Calculated properties

Nb4SnSe8 (space group F-43m, No. 216), Ge substitutional on Sn, 1 in 4 by HSE06 → theoretical gap between filled and empty levels 0.000 eV